Compound	Space group	Case	Method	Remark	Result
cubic boron nitride	-	S at an interstitial site, in the most stable geometry along its diffusion pathway	HSE06 hybrid DFT	not checked against measurements	lowest principal value of the elastic dipole (positive if it expands the crystal) (charge 0) 35.5 eV; middle principal value of the elastic dipole (positive if it expands the crystal) (charge 0) 40.2 eV; highest principal value of the elastic dipole (positive if it expands the crystal) (charge 0) 71.8 eV
α-aluminum(III) oxide	R3̄c	Y-for-Al substitution adjacent to a Ga-for-Al substitution, lowest-energy configuration for each charge state	HSE06 hybrid DFT	not checked against measurements	lowest principal value of the elastic dipole (positive if it expands the crystal) (charge -2, Fermi level at the valence band top) 30.5 eV; middle principal value of the elastic dipole (positive if it expands the crystal) (charge -2, Fermi level at the valence band top) 58.3 eV; highest principal value of the elastic dipole (positive if it expands the crystal) (charge -2, Fermi level at the valence band top) 58.3 eV
wurtzite AlN	P63mc	Be on Al's site next to C on N's site, in its lowest form at each charge	r2SCAN meta-GGA	not checked against measurements	lowest principal value of the elastic dipole (positive if it expands the crystal) (charge -1, Fermi level at the valence band top) -6.4 eV; middle principal value of the elastic dipole (positive if it expands the crystal) (charge -1, Fermi level at the valence band top) 4.9 eV; highest principal value of the elastic dipole (positive if it expands the crystal) (charge -1, Fermi level at the valence band top) 4.9 eV
α-quartz silicon(IV) oxide	P3₂21	Al-for-Si substitution adjacent to an Al-for-Si substitution, lowest-energy configuration for each charge state	HSE06 hybrid DFT	the supercell may bias an open shell's anisotropy; not checked against measurements	lowest principal value of the elastic dipole (positive if it expands the crystal) (charge +1, Fermi level at the valence band top) -8.1 eV; middle principal value of the elastic dipole (positive if it expands the crystal) (charge +1, Fermi level at the valence band top) 7.1 eV; highest principal value of the elastic dipole (positive if it expands the crystal) (charge +1, Fermi level at the valence band top) 13.4 eV
wurtzite gallium mononitride	P6₃mc	Zn-for-Ga substitution adjacent to a Ca-for-Ga substitution, lowest-energy configuration for each charge state	DD-r2SCAN	the pair may not be bound; not checked against measurements	lowest principal value of the elastic dipole (positive if it expands the crystal) (charge -2, Fermi level at the valence band top) 16.8 eV; middle principal value of the elastic dipole (positive if it expands the crystal) (charge -2, Fermi level at the valence band top) 17.1 eV; highest principal value of the elastic dipole (positive if it expands the crystal) (charge -2, Fermi level at the valence band top) 19.2 eV
zinc-blende gallium monoarsenide	F4̄3m	Zn-for-Ga substitution adjacent to a Ga antisite on the As site, lowest-energy configuration for each charge state	r2SCAN meta-GGA	-	lowest principal value of the elastic dipole (positive if it expands the crystal) (charge 0) -2.3 eV; middle principal value of the elastic dipole (positive if it expands the crystal) (charge 0) 2.4 eV; highest principal value of the elastic dipole (positive if it expands the crystal) (charge 0) 7.6 eV
Si₂N₂O (disilicon dinitride oxide)	Cmc2₁	He at an interstitial site, in the most stable geometry along its diffusion pathway	GGA-PBEsol	not checked against measurements	lowest principal value of the elastic dipole (positive if it expands the crystal) (charge 0) 2.1 eV; middle principal value of the elastic dipole (positive if it expands the crystal) (charge 0) 2.4 eV; highest principal value of the elastic dipole (positive if it expands the crystal) (charge 0) 3.6 eV
diamond cubic elemental silicon	Fd3̄m	Bi–vacancy pair, lowest-energy configuration for each charge state	DD-r2SCAN	the spin is unsure	lowest principal value of the elastic dipole (positive if it expands the crystal) (charge +1, Fermi level at the valence band top) -4.3 eV; middle principal value of the elastic dipole (positive if it expands the crystal) (charge +1, Fermi level at the valence band top) 2.4 eV; highest principal value of the elastic dipole (positive if it expands the crystal) (charge +1, Fermi level at the valence band top) 7.0 eV
cubic boron monoarsenide	-	H at an interstitial site adjacent to a Be-for-B substitution, lowest-energy configuration for each charge state	HSE06 hybrid DFT	not checked against measurements	lowest principal value of the elastic dipole (positive if it expands the crystal) (charge 0) 6.9 eV; middle principal value of the elastic dipole (positive if it expands the crystal) (charge 0) 9.4 eV; highest principal value of the elastic dipole (positive if it expands the crystal) (charge 0) 9.5 eV
polar orthorhombic hafnium(IV) oxide	Pca2₁	H at an interstitial site adjacent to a Sr-for-Hf substitution, lowest-energy configuration for each charge state	HSE06 hybrid DFT	not checked against measurements	lowest principal value of the elastic dipole (positive if it expands the crystal) (charge -3, Fermi level at the valence band top) 14.5 eV; middle principal value of the elastic dipole (positive if it expands the crystal) (charge -3, Fermi level at the valence band top) 22.4 eV; highest principal value of the elastic dipole (positive if it expands the crystal) (charge -3, Fermi level at the valence band top) 35.8 eV
monoclinic ZrO2	P21/c	Mg on Zr's site next to N on O's site, in its lowest form at each charge	DD-r2SCAN	not checked against measurements	lowest principal value of the elastic dipole (positive if it expands the crystal) (charge +1, Fermi level at the valence band top) -3.4 eV; middle principal value of the elastic dipole (positive if it expands the crystal) (charge +1, Fermi level at the valence band top) 3.6 eV; highest principal value of the elastic dipole (positive if it expands the crystal) (charge +1, Fermi level at the valence band top) 8.8 eV
4H-SiC	P63mc	As on Si's site next to Ga on Si's site, in its lowest form at each charge	r2SCAN meta-GGA	not checked against measurements	lowest principal value of the elastic dipole (positive if it expands the crystal) (charge 0) 8.6 eV; middle principal value of the elastic dipole (positive if it expands the crystal) (charge 0) 8.9 eV; highest principal value of the elastic dipole (positive if it expands the crystal) (charge 0) 8.9 eV
rhombohedral perovskite lanthanum aluminium oxide	-	Co-for-Al substitution, lowest-energy configuration for each charge state	r2SCAN meta-GGA	rough, as the host's stress is far from linear; not checked against measurements	lowest principal value of the elastic dipole (positive if it expands the crystal) (charge 0) -0.1 eV; middle principal value of the elastic dipole (positive if it expands the crystal) (charge 0) 0.6 eV; highest principal value of the elastic dipole (positive if it expands the crystal) (charge 0) 0.6 eV
B4 zinc monoxide	-	Zn vacancy adjacent to an Ag-for-Zn substitution, lowest-energy configuration for each charge state	r2SCAN meta-GGA	not checked against measurements	lowest principal value of the elastic dipole (positive if it expands the crystal) (charge -2, Fermi level at the valence band top) 0.0 eV; middle principal value of the elastic dipole (positive if it expands the crystal) (charge -2, Fermi level at the valence band top) 4.0 eV; highest principal value of the elastic dipole (positive if it expands the crystal) (charge -2, Fermi level at the valence band top) 6.4 eV
rutile germanium(IV) oxide	P4₂/mnm	N-for-O substitution adjacent to a N-for-O substitution, lowest-energy configuration for each charge state	r2SCAN meta-GGA	the supercell may bias an open shell's anisotropy; not checked against measurements	lowest principal value of the elastic dipole (positive if it expands the crystal) (charge -1, Fermi level at the valence band top) 4.7 eV; middle principal value of the elastic dipole (positive if it expands the crystal) (charge -1, Fermi level at the valence band top) 8.4 eV; highest principal value of the elastic dipole (positive if it expands the crystal) (charge -1, Fermi level at the valence band top) 9.3 eV
hafnon (hafnium(IV) silicate)	-	N-for-O substitution adjacent to an Al-for-Si substitution, lowest-energy configuration for each charge state	HSE06 hybrid DFT	the supercell may bias an open shell's anisotropy; not checked against measurements	lowest principal value of the elastic dipole (positive if it expands the crystal) (charge +3, Fermi level at the valence band top) 1.8 eV; middle principal value of the elastic dipole (positive if it expands the crystal) (charge +3, Fermi level at the valence band top) 11.0 eV; highest principal value of the elastic dipole (positive if it expands the crystal) (charge +3, Fermi level at the valence band top) 21.6 eV
zinc-blende gallium(III) antimonide	F4̄3m	O-for-Sb substitution, lowest-energy configuration for each charge state	r2SCAN meta-GGA	not checked against measurements	lowest principal value of the elastic dipole (positive if it expands the crystal) (charge +1, Fermi level at the valence band top) -11.3 eV; middle principal value of the elastic dipole (positive if it expands the crystal) (charge +1, Fermi level at the valence band top) -11.3 eV; highest principal value of the elastic dipole (positive if it expands the crystal) (charge +1, Fermi level at the valence band top) 0.7 eV
HfZrO₄ (hafnium zirconate)	Pc	F-for-O substitution adjacent to an Al-for-Zr substitution, chemically ordered alloy, most stable configuration at every charge state	DD-r2SCAN	not checked against measurements	lowest principal value of the elastic dipole (positive if it expands the crystal) (charge -2, Fermi level at the valence band top) -2.9 eV; middle principal value of the elastic dipole (positive if it expands the crystal) (charge -2, Fermi level at the valence band top) 3.8 eV; highest principal value of the elastic dipole (positive if it expands the crystal) (charge -2, Fermi level at the valence band top) 9.6 eV
periclase (magnesium monoxide)	-	F-for-O substitution adjacent to an Al-for-Mg substitution, lowest-energy configuration for each charge state	HSE06 hybrid DFT	the pair may not be bound; not checked against measurements	lowest principal value of the elastic dipole (positive if it expands the crystal) (charge +2, Fermi level at the valence band top) 0.5 eV; middle principal value of the elastic dipole (positive if it expands the crystal) (charge +2, Fermi level at the valence band top) 0.5 eV; highest principal value of the elastic dipole (positive if it expands the crystal) (charge +2, Fermi level at the valence band top) 2.4 eV
α-calcium difluoride	-	Sn at an interstitial site, in the most stable geometry along its diffusion pathway	r2SCAN meta-GGA	depends on the cell's size; a rival form or path lies close; not checked against measurements	lowest principal value of the elastic dipole (positive if it expands the crystal) (charge +2, Fermi level at the valence band top) 16.0 eV; middle principal value of the elastic dipole (positive if it expands the crystal) (charge +2, Fermi level at the valence band top) 16.0 eV; highest principal value of the elastic dipole (positive if it expands the crystal) (charge +2, Fermi level at the valence band top) 18.2 eV
zinc-blende gallium monophosphide	-	Ga antisite on the P site, lowest-energy configuration for each charge state	DD-r2SCAN	the spin is unsure; not checked against measurements	lowest principal value of the elastic dipole (positive if it expands the crystal) (charge 0) 2.2 eV; middle principal value of the elastic dipole (positive if it expands the crystal) (charge 0) 3.1 eV; highest principal value of the elastic dipole (positive if it expands the crystal) (charge 0) 8.6 eV
rutile tin(IV) oxide	-	O vacancy adjacent to a Zn-for-Sn substitution, lowest-energy configuration for each charge state	HSE06 hybrid DFT	the supercell may bias an open shell's anisotropy; not checked against measurements	lowest principal value of the elastic dipole (positive if it expands the crystal) (charge +1, Fermi level at the valence band top) -9.7 eV; middle principal value of the elastic dipole (positive if it expands the crystal) (charge +1, Fermi level at the valence band top) 2.6 eV; highest principal value of the elastic dipole (positive if it expands the crystal) (charge +1, Fermi level at the valence band top) 15.4 eV
cubic Sc2O3	Ia-3	N on O's site next to a vacancy of O, in its lowest form at each charge	HSE06 hybrid DFT	not checked against measurements	lowest principal value of the elastic dipole (positive if it expands the crystal) (charge +1, Fermi level at the valence band top) 0.1 eV; middle principal value of the elastic dipole (positive if it expands the crystal) (charge +1, Fermi level at the valence band top) 6.0 eV; highest principal value of the elastic dipole (positive if it expands the crystal) (charge +1, Fermi level at the valence band top) 6.8 eV
wurtzite beryllium monoxide	-	O vacancy adjacent to a F-for-O substitution, lowest-energy configuration for each charge state	r2SCAN meta-GGA	not checked against measurements	lowest principal value of the elastic dipole (positive if it expands the crystal) (charge +1, Fermi level at the valence band top) -3.0 eV; middle principal value of the elastic dipole (positive if it expands the crystal) (charge +1, Fermi level at the valence band top) -1.8 eV; highest principal value of the elastic dipole (positive if it expands the crystal) (charge +1, Fermi level at the valence band top) 5.7 eV